Q: What does r2SCAN give for C$_4$H$_7$I$_2$NTe$_2$ (Cc, #9) (uniaxial strain ε = +2.4% along [001]) (remark: doubtful)?
A: The electron effective mass is 2.69 m0.

Q: What does HSE06 give for Cd5S2Se2Te (P-1)?
A: The density of states within about 0.4 eV of the Fermi energy is 0.055 states/eV per atom.